Computed values

* rutile GeO$_{2}$, technetium on the germanium site, charge -1, spin 1, about D2h symmetry, nucleus: Ge with 6 O at 1.83 to 1.93 Å, 2.9 Å from the atom with the most spin, mean of 2 alike: DFT-HSE06 (remark: the isotropic part lacks core polarization) ⁷³Ge A-tensor principal component with the smallest absolute value 4.60 MHz, principal HFCC A(⁷³Ge), intermediate in magnitude 4.77 MHz, ⁷³Ge A-tensor eigenvalue of largest magnitude 4.95 MHz